With LDA, we obtain for Pd2In3 [P-3m1] (+2.4% biaxial strain in the (0001) plane) a DOS near E_F (about ±0.2 eV) of 0.323 states/eV per atom.
With r²SCAN-L, we obtain for Al3PAs2 [Immm] a DOS near E_F (about ±0.2 eV) of 0.363 states/eV per atom.
With GGA-PBEsol, we obtain for Sn6SiGe3 [Imm2] a DOS near E_F (about ±0.2 eV) of 0.112 states/eV per atom.
With r²SCAN, we obtain for TiTe3 [P4/mmm] a DOS near E_F (about ±0.2 eV) of 0.488 states/eV per atom, a spin polarization around the Fermi energy of 47.05 % and a max. atomic spin moment m_s of 1.644 Bohr magnetons.
Calculations on PdAgSn [P4mm] (under 4 GPa) with r²SCAN yield a DOS near E_F (about ±0.2 eV) of 0.279 states/eV per atom.
With rev-vdW-DF2, we obtain for PdWS2Se2 [P-3m1] a DOS near E_F (about ±0.2 eV) of 0.293 states/eV per atom.
With BEEF-vdW, we obtain for Y2Cu2Ge [Cmmm] a DOS near E_F (about ±0.2 eV) of 0.662 states/eV per atom.
With r²SCAN+SOC, we obtain for Cd2LuPt [Cmcm] a DOS near E_F (about ±0.2 eV) of 0.413 states/eV per atom.
With AM05, we obtain for Ni2CuIn4 [R-3m] (fixed Ni2AuIn4 cell) a DOS near E_F (about ±0.2 eV) of 0.516 states/eV per atom.
With r²SCAN, we obtain for NbGeO4 [Cmmm] (biaxially strained by -2% in the (001) plane) a DOS near E_F (about ±0.2 eV) of 0.226 states/eV per atom, an energy difference ΔE with respect to the unstrained lattice of 13.02 meV/atom and a ⟨σ_∥⟩ (tension positive) of -9.733 GPa.
With LDA, we obtain for TiAg5 [Cmmm] (on the lattice of MnAg5) a DOS near E_F (about ±0.2 eV) of 0.851 states/eV per atom, a spin polarization around the Fermi energy of 33.30 % and a max. atomic spin moment m_s of 0.807 Bohr magnetons.
Calculations on TaSSe [R3m] with optB88-vdW yield a DOS near E_F (about ±0.2 eV) of 0.820 states/eV per atom and a mean magnitude of the group velocity on the Fermi surface of 2.501 10⁵ m/s.
Calculations on CoPd2 [Immm] with r²SCAN yield a DOS near E_F (about ±0.2 eV) of 0.613 states/eV per atom, a mean magnitude of the group velocity on the Fermi surface of 4.923 10⁵ m/s, a spin polarization around the Fermi energy of -59.82 % and a max. atomic spin moment m_s of 2.244 Bohr magnetons.
With GGA-PBEsol, we obtain for Ca2N2S [C2/c] (at 8 GPa) a DOS near E_F (about ±0.2 eV) of 0.502 states/eV per atom.
With GGA-PBEsol, we obtain for Au3Ni4Si [P4/mmm] (at 9 GPa) a DOS near E_F (about ±0.2 eV) of 0.813 states/eV per atom.
Calculations on Nb3Ta2Mo2 [R-3m] with r²SCAN yield a DOS near E_F (about ±0.2 eV) of 0.947 states/eV per atom, a polycrystalline shear modulus in the Voigt-Reuss-Hill approximation of 49.88 GPa, an E_VRH of 138.5 GPa, an elastic modulus C11 of 261.6 GPa, an elastic modulus C12 of 184.8 GPa and an elastic modulus C13 of 166.3 GPa.
With r²SCAN+rVV10, we obtain for ZrAg3 [Pm-3m] (fixed VAg3 cell) a DOS near E_F (about ±0.2 eV) of 1.286 states/eV per atom and a mean magnitude of the group velocity on the Fermi surface of 2.769 10⁵ m/s.
With N12, we obtain for B20 CrGe [P2_13] (-0.75% axial strain in the [111] direction) a DOS near E_F (about ±0.2 eV) of 1.067 states/eV per atom, a spin polarization around the Fermi energy of 24.82 % and a max. atomic spin moment m_s of 0.692 Bohr magnetons.
With BEEF-vdW, we obtain for LaPb [Pm-3m] (fixed LaIn cell) a DOS near E_F (about ±0.2 eV) of 1.494 states/eV per atom, a mean magnitude of the group velocity on the Fermi surface of 3.561 10⁵ m/s, an elastic modulus C11 of 5.62 GPa, an elastic modulus C12 of 80.90 GPa and an elastic modulus C44 of -4.97 GPa.
With HSE12s, we obtain for Sc2Ni6B [Fm-3m] (+2.4% axial strain in the [110] direction) a DOS near E_F (about ±0.2 eV) of 0.455 states/eV per atom, an energy difference ΔE with respect to the unstrained lattice of -4.050 meV/atom and a stress along the uniaxial loading direction (positive for tension) of -0.640 GPa.
With GGA-PBEsol, we obtain for HgInAs [C2/m] (on the lattice of HgInSb) a DOS near E_F (about ±0.2 eV) of 0.445 states/eV per atom.
Calculations on PtPd6Hg [P4/mmm] with OFR2 yield a DOS near E_F (about ±0.2 eV) of 1.640 states/eV per atom.
Calculations on Sc3GeN [Pm-3m] (under 3 GPa) with r²SCAN+SOC yield a DOS near E_F (about ±0.2 eV) of 0.543 states/eV per atom.
With r²SCAN, we obtain for A15 V3Sn [Pm-3n] a DOS near E_F (about ±0.2 eV) of 1.433 states/eV per atom.
Calculations on antiperovskite Ni3GaC with HSE yield a DOS near E_F (about ±0.2 eV) of 0.291 states/eV per atom, a polycrystalline shear modulus in the Voigt-Reuss-Hill approximation of 69.54 GPa, an E_VRH of 188.6 GPa, an elastic modulus C11 of 373.2 GPa, an elastic modulus C12 of 141.6 GPa and an elastic modulus C44 of 48.79 GPa.
With GGA-PBEsol, we obtain for Ag5PdAl [P1] a DOS near E_F (about ±0.2 eV) of 0.307 states/eV per atom.
Calculations on UCuSn [P6_3/mmc] (biaxially strained by +3% in the (0001) plane) with HSE yield a DOS near E_F (about ±0.2 eV) of 0.524 states/eV per atom, a spin polarization around the Fermi energy of 2.83 % and a max. atomic spin moment m_s of 2.392 Bohr magnetons.
With HSE12s, we obtain for PtSi4 [Ccce] (under 5 GPa) a DOS near E_F (about ±0.2 eV) of 0.064 states/eV per atom.
With GGA-PBEsol, we obtain for Sc4C3P [R-3m] a DOS near E_F (about ±0.2 eV) of 0.579 states/eV per atom, a polycrystalline shear modulus in the Voigt-Reuss-Hill approximation of 66.39 GPa, an E_VRH of 171.5 GPa, an elastic modulus C11 of 233.5 GPa, an elastic modulus C12 of 91.60 GPa and an elastic modulus C13 of 100.3 GPa.
With GGA-PBEsol, we obtain for Zr4SnC2Se [P-6m2] (biaxially strained by -1.5% in the (0001) plane) a DOS near E_F (about ±0.2 eV) of 0.315 states/eV per atom, an energy difference ΔE with respect to the unstrained lattice of 6.311 meV/atom and a ⟨σ_∥⟩ (tension positive) of -4.226 GPa.
Calculations on SrCo2O3 [Cmmm] with GGA-PBEsol yield a DOS near E_F (about ±0.2 eV) of 0.885 states/eV per atom and a spin polarization around the Fermi energy of -71.74 %.
With GGA-PBEsol, we obtain for RuRh2Al3 [P-3m1] (fixed RuNi2Al3 cell) a DOS near E_F (about ±0.2 eV) of 0.178 states/eV per atom.